{"formula": "HCOOH adsorbed on the Ir(111) surface precovered with 2.9 × 10^14 CH2CHCH2/cm²", "case": "1.03 nm² cell", "xc": "rev-vdW-DF2", "remark": "this method missed its lab check on clean surfaces", "adsorbate binding energy (negative = attractive) [eV]": -0.64, "adsorption energy relative to that on the clean surface (positive = destabilized) [eV]": 0.10}
{"formula": "HF adsorbed on silicon-terminated ZrSi2(021) (lattice axes c < a < b)", "xc": "rev-vdW-DF2", "remark": "this method missed its lab check", "adsorbate binding energy (negative = attractive) [eV]": -0.44}
{"formula": "HNMe2 adsorbed on Si(111), with one F on each top Si atom", "case": "coverage 0.87 per nm², intact", "xc": "HSE06-D3//r²SCAN+rVV10", "remark": "not checked against measurements; an idealized termination", "electronic adsorption energy ΔE_ads, exothermic negative [eV]": -0.55}
{"formula": "NO adsorbed on the Rh(111) surface with 1.9 preadsorbed acetylacetonate ligands per nm²", "case": "1.57 nm² cell, acac: acetylacetonate", "xc": "optB88-vdW//rev-vdW-DF2", "remark": "the same calculation in rev-vdW-DF2 missed its lab check on clean surfaces", "adsorbate binding energy (negative = attractive) [eV]": -2.70}
{"formula": "H2 adsorbed on Ru/Si-terminated CsCl-type RuSi(110) precovered with 14.4 Si per nm²", "case": "0.97 nm² cell", "xc": "RPBE//rev-vdW-DF2", "remark": "the same calculation in rev-vdW-DF2 missed its lab check on clean surfaces", "adsorbate binding energy (negative = attractive) [eV]": 0.01}
{"formula": "RuCl4 adsorbed on Ru(0001) precovered with 5.9 Cl per nm²", "case": "1.02 nm² cell", "xc": "optB88-vdW//rev-vdW-DF2", "remark": "the same calculation in rev-vdW-DF2 missed its lab check on clean surfaces; an adsorbed state may be short-lived", "adsorbate binding energy (negative = attractive) [eV]": -2.98}
{"formula": "C2H4 on the wurtzite ZnO (10-10) surface, bare", "case": "coverage 0.75 per nm², intact", "xc": "r²SCAN+rVV10", "electronic adsorption energy ΔE_ads, exothermic negative [eV]": -0.86}
{"formula": "atomic I adsorbate on the Si termination of Mo3Si(110) after preadsorption of Mo to an areal density of 17.7 atoms/nm²", "case": "1.35 nm² cell", "xc": "rev-vdW-DF2", "remark": "this method missed its lab check on clean surfaces", "adsorbate binding energy (negative = attractive) [eV]": -4.34, "adsorption energy relative to that on the clean surface (positive = destabilized) [eV]": -1.78}
{"formula": "GaMe3 adsorbed on bare monoclinic ZrO2(001)", "case": "coverage 0.93 per nm², intact", "xc": "HSE06-D3//r²SCAN+rVV10", "remark": "not checked against measurements; the surface is metastable, as it has a lower form", "electronic adsorption energy ΔE_ads, exothermic negative [eV]": -1.72}
{"formula": "EtSH adsorbed on α-cristobalite SiO2(101) with 4.9 OCH3 per nm²", "case": "coverage 0.61 per nm², intact", "xc": "HSE06-D3//r²SCAN+rVV10", "remark": "not checked against measurements; distant slab atoms move, so it may depend on the cell's size; at best metastable, as a reacted form is lower in r2SCAN+rVV10", "electronic adsorption energy ΔE_ads, exothermic negative [eV]": -0.44}
{"formula": "Mo(PF3)6/N(CH3)2-covered tetragonal MoSi2(112) (Si-terminated, 1.2 N(CH3)2/nm²)", "case": "1.65 nm² cell", "xc": "optB88-vdW//rev-vdW-DF2", "remark": "the same calculation in rev-vdW-DF2 missed its lab check on clean surfaces", "adsorbate binding energy (negative = attractive) [eV]": -0.89, "adsorption energy relative to that on the clean surface (positive = destabilized) [eV]": -0.15}
{"formula": "SiH2(NHtBu)2 adsorbed on GaN(0001), with OH on three in four of the top Ga atoms and H2O on the rest", "case": "coverage 0.95 per nm², intact", "xc": "HSE06-D3//r²SCAN+rVV10", "remark": "not checked against measurements; the slab has an unscreened polarization field; the surface is metastable, as it has a lower form", "electronic adsorption energy ΔE_ads, exothermic negative [eV]": -0.90}
{"formula": "SiH3(NMe2) adsorbed on TiN(111), with a full layer of F in the places of the next N", "case": "coverage 1.08 per nm², intact", "xc": "rev-vdW-DF2", "remark": "not checked against measurements; an idealized termination", "electronic adsorption energy ΔE_ads, exothermic negative [eV]": -0.37}
{"formula": "CH3CH(CH3)NCHCHNC(CH2)CH3 on the Ni/Si-terminated NiSi(010) surface (b < a < c setting)", "xc": "RPBE//rev-vdW-DF2", "remark": "the same calculation in rev-vdW-DF2 missed its lab check; may include a sideways shift of the top layer, which this method favours", "adsorbate binding energy (negative = attractive) [eV]": -2.10, "formation energy taking CH4(g), NH3(g) and H2(g) as reference states [eV]": 8.74}
{"formula": "N2 on the Si-terminated (10-12) surface of NbSi2 precovered with 5.9 N/nm²", "case": "1.53 nm² cell", "xc": "optB88-vdW//rev-vdW-DF2", "remark": "the same calculation in rev-vdW-DF2 missed its lab check on clean surfaces; the surface itself rearranges; the layer rearranges into a lower form than its reference", "adsorbate binding energy (negative = attractive) [eV]": -0.18, "adsorption energy relative to that on the clean surface (positive = destabilized) [eV]": 0.26}
{"formula": "SiH2(NEt2)2 adsorbed on hydroxylated β-Ga2O3(010), with 5.8 terminal OH and 5.8 bridging OH per nm²", "case": "coverage 0.49 per nm², intact", "xc": "RPBE-D3//r²SCAN+rVV10", "remark": "not checked against measurements; at best metastable, as a reacted form is lower in r2SCAN+rVV10", "electronic adsorption energy ΔE_ads, exothermic negative [eV]": -0.94}
{"formula": "amorphous Ta2O5 bearing 4.7 OH per nm², with adsorbed CH4", "case": "coverage 0.79 per nm², intact", "xc": "HSE06-D3//r²SCAN+rVV10", "remark": "not checked against measurements; one small patch, and a learned potential made the glass; the surface is metastable, as it has a lower form", "electronic adsorption energy ΔE_ads, exothermic negative [eV]": -0.30}
{"formula": "AlH3(N(CH3)3) adsorbed on Al-terminated θ-CuAl2(001) precovered with 1.1 iPr-amd per nm²", "case": "1.83 nm² cell, iPr-amd: N,N'-diisopropylacetamidinate", "xc": "optB88-vdW//rev-vdW-DF2", "remark": "the same calculation in rev-vdW-DF2 missed its lab check on clean surfaces", "adsorbate binding energy (negative = attractive) [eV]": -1.46}
{"formula": "Co(Me-amd)2 adsorbed on Si-terminated CoSi2(111) precovered with 8.1 Cl per nm²", "case": "1.49 nm² cell, Me-amd: N,N'-dimethylacetamidinate", "xc": "optB88-vdW//rev-vdW-DF2", "remark": "the same calculation in rev-vdW-DF2 missed its lab check on clean surfaces; the surface itself rearranges; includes a transfer of charge that depends on the cell, and is probably overstated", "adsorbate binding energy (negative = attractive) [eV]": -2.05}
{"formula": "methanol adsorbed on clean Nb(110)", "case": "coverage 0.81 per nm², intact", "xc": "RPBE", "remark": "the same calculation in r2SCAN+rVV10 missed its lab check; at best metastable, as a reacted form is lower in r2SCAN+rVV10", "electronic adsorption energy ΔE_ads, exothermic negative [eV]": -0.32}
{"formula": "(CH3)2NNH2 adsorbed on Mo(110) precovered with 5.3 Br per nm²", "case": "1.12 nm² cell", "xc": "optB88-vdW//rev-vdW-DF2", "remark": "the same calculation in rev-vdW-DF2 missed its lab check on clean surfaces", "adsorbate binding energy (negative = attractive) [eV]": -1.20, "adsorption energy relative to that on the clean surface (positive = destabilized) [eV]": 0.60}
{"formula": "Ti(OiPr)4 adsorbed on hydroxylated bixbyite In2O3(111), with 3.4 bridging OH per nm²", "case": "coverage 0.56 per nm², intact", "xc": "r²SCAN+rVV10", "remark": "not checked against measurements", "electronic adsorption energy ΔE_ads, exothermic negative [eV]": -2.56}
{"formula": "Ta(NtBu)(NEt2)3 adsorbed on bare Pt(111)", "case": "coverage 0.60 per nm², intact", "xc": "rev-vdW-DF2", "remark": "the same calculation in r2SCAN+rVV10 missed its lab check", "electronic adsorption energy ΔE_ads, exothermic negative [eV]": -2.81}
{"formula": "atomic I adsorbed on Co/Si-terminated CoSi(100) precovered with 1.9 (EtCp) per nm²", "case": "1.56 nm² cell", "xc": "optB88-vdW//rev-vdW-DF2", "remark": "the same calculation in rev-vdW-DF2 missed its lab check on clean surfaces", "adsorbate binding energy (negative = attractive) [eV]": -2.85}